Computed values

PdAuSn (I4mm), (110) surface, 15.0 Å film by hybrid DFT (HSE06) → vacuum work function 4.69 eV
AgCu₅ (No. 38), (0 1 0) facet, film thickness 6.6 Å by HISS (remark: doubtful: it includes the strain energy of another functional's geometry) → E_surf 1.27 J/m^2
CaIr₂SiGe (No. 129), Ge_Si×, simulation box of 30 atoms by DFT-PBEsol → density of states N(E) averaged over approximately E_F ± 0.4 eV 0.438 states/eV per atom
Sc2HfIr9 (P4/mmm), neutral O interstitial, 24-atom cell, from the pure elements by DFT-PBEsol → defect formation enthalpy ΔH_f -0.28 eV
Mo₆PtNi (No. 123), vanadium substitutional on Mo (next to 8 Mo and 4 Ni), site fraction 1/24 by DFT (r2SCAN) → density of states N(E) averaged over approximately E_F ± 0.4 eV 0.893 states/eV per atom
LiCeSn₂ (No. 63) by PBEsol+SOC → magnetic moment 0.22 μB/atom
ScNiC₂, (100)-oriented film, ~8 Å thick, outermost Ni replaced by Fe by HISS → density of states N(E) averaged over approximately E_F ± 0.2 eV 0.269 states/eV per atom, DOS spin polarization near E_F -36.98 %, max. atomic spin moment m_s 2.854 μB
RhPtGe₂ (No. 31) by DFT (r2SCAN) → length of lattice vector a 3.633 Å, b 5.550 Å, c-axis length 6.241 Å
Ni₃Fe (No. 129), (1 0 0) facet, film thickness 7.3 Å by hybrid DFT (HSE06) → density of states N(E) averaged over approximately E_F ± 0.2 eV 0.303 states/eV per atom, DOS spin polarization near E_F -12.27 %, max. atomic spin moment m_s 3.205 μB
Ru₂IrO₆, (0001)-oriented film, approximately 8 Å thick, {111} in cubic notation by PBEsol+SOC → calculated VBM–CBM gap 0.00 eV
Li3Tl (Fm-3m), Cd substituting for Tl, 1 in 8 by DFT (r2SCAN) → length of lattice vector a 6.641 Å, average bond length at the dopant site (8 nearest neighbors) 2.905 Å, atomic volume change ΔΩ/Ω_0 0.047 %
ZrCoBC (No. 129), (1 0 0) facet, film thickness 6.7 Å by hybrid DFT (HSE06) (remark: doubtful: it includes the strain energy of another functional's geometry) → E_surf 3.05 J/m^2
CdSn4Se5 (I4/m), (100) surface, 14.0 Å film by hybrid DFT (HSE06) (remark: doubtful: the cells may differ in a second way, such as a distortion that only some of them made, so their differences needn't come from the stated change) → calculated VBM–CBM gap 0.74 eV
YSc₄ (No. 139) by rMS-RPBEl → calculated VBM–CBM gap 0.00 eV
Pt₅Se₉Te (No. 8), free-standing 2D crystal, 2-layer slab by r2SCAN+D3(BJ) (remark: doubtful) → EA 4.75 eV
CsKS (Pnma) by SevenNet-l3i5 (machine-learned potential) → atomic volume 36.2 A^3/atom
MnCu5Ge2 (Amm2) by hybrid DFT (HSE06) (remark: not the ground state) → atomic volume 13.4 A^3/atom
Ti₂Te₃ (No. 12) by r2SCAN+SOC (remark: doubtful: it includes the strain energy of another functional's geometry) → formation energy per atom -0.81 eV atom⁻¹
YSc₅Ga₂N₈ (No. 8) by vdW-DF3-opt1 → calculated width of the largest electronic gap close to E_F 0.582 eV, calculated ε(lowest unoccupied) − ε(highest occupied) 0.582 eV
Ba4Ga3Ge (Pmm2), neutral Ga vacancy (site 1 of 3), 32-atom cell by DFT-PBEsol → density of states N(E) averaged over approximately E_F ± 0.4 eV 0.900 states/eV per atom
TiTaWAl (F-43m) by DFT-PBEsol → bulk modulus 191 GPa
Ga₃Bi (No. 194), (10-10) facet, film thickness 17.1 Å by DFT-PBEsol → calculated VBM–CBM gap 0.00 eV
Mg₂B (No. 164), (11-20) facet, film thickness 7.8 Å by DFT-PBEsol → calculated VBM–CBM gap 0.00 eV
In₄Ga₂Se₅S (No. 156), S_Se× (site 2 of 5), simulation box of 36 atoms by DD-PBE0 → calculated width of the largest electronic gap close to E_F 1.184 eV, calculated ε(lowest unoccupied) − ε(highest occupied) 1.184 eV